{"formula": "NpCsO4", "sg": "Pbcm, No. 57", "xc": "r²SCAN", "D_calc [g/cm^3]": 6.53, "cohesion energy [eV atom⁻¹]": 5.36}
{"formula": "Hf4O5N2", "sg": "I4cm, No. 108", "case": "temperature: 300, mass of: Hf, mass: 91.2", "xc": "Boltzmann equation in r2SCAN, with Hf's mass set to 91.2", "wave-like tunneling fraction of the lattice thermal conductivity at 300 K from the Boltzmann transport equation in r2SCAN with the mass of one element altered [%]": 14.70, "4-phonon to total scattering rate ratio τ_4ph⁻¹/τ_tot⁻¹ for heat-carrying modes with one element's mass rescaled (phonon BTE, r2SCAN, 300 K) [%]": 4.3, "mean free path above which phonons carry half of the heat at 300 K (Boltzmann transport equation, r²SCAN, altered mass for one element) [nm]": 86.9, "κ_L along a at 300 K (BTE, r2SCAN, one element's mass modified) [W m-1 K-1]": 7.22, "b-axis lattice thermal conductivity at 300 K (BTE, r2SCAN) with the atomic mass of one element changed [W m-1 K-1]": 7.22, "c-axis lattice thermal conductivity at 300 K from the Boltzmann transport equation in r2SCAN with the atomic mass of one element altered [W m-1 K-1]": 7.71}
{"formula": "BONH2", "sg": "P21/c", "xc": "r²SCAN", "D_calc [g/cm^3]": 1.53, "signed distance to the hull of all other phases (positive above) [meV per atom]": 19, "cohesion energy [eV atom⁻¹]": 4.92}
{"formula": "CoMnSi3", "sg": "Pbcn, No. 60", "xc": "r²SCAN", "calculated direct band gap [eV]": 0.38}
{"formula": "AlGa2Ni3", "sg": "P-6m2, No. 187", "xc": "r²SCAN", "calculated band-gap energy [eV]": 0.00}
{"formula": "Ga4Zn3CuBa16N16", "sg": "Pmmm, No. 47", "xc": "optB86b-vdW", "D_calc [g/cm^3]": 5.57, "signed distance to the hull of all other phases (positive above) [meV per atom]": 40, "DOS(E_F) [per eV per atom]": 0.31}
{"formula": "V3Ti2C5", "sg": "C2/m, No. 12", "xc": "r²SCAN", "shear modulus μ [GPa]": 218, "Young's modulus [GPa]": 527}
{"formula": "LiZnBS3", "sg": "Cc", "xc": "r²SCAN", "optical dielectric constant": 4.86, "frequency of the lowest Γ-point optical mode [cm⁻¹]": 67, "maximum zone-center phonon frequency with LO-TO splitting [cm⁻¹]": 905}